DFT results

RhSr$_{2}$H$_{5}$ in P4/nmm / hybrid DFT (HSE06) / calculated minimum vertical gap between the valence and conduction bands: 1.27 eV
MgEu in Pm-3m / DFT-PBE / maximum on-site magnetic moment: 6.93 μ_B / μ_0M_s: 0.00 T / abs((N_↑ − N_↓)/(N_↑ + N_↓)) at E$_{F}$: 0.0 % / E(lowest non-FM order) − E(FM): -34 meV per magnetic atom
VBi$_{2}$AgO$_{6}$ in Cm / DFT (r2SCAN) / atomic volume: 15 Å3/atom
Cu$_{4}$NaS$_{4}$ in C2/m / DFT (r2SCAN) / net magnetic moment μ: 0.0 μ_B/atom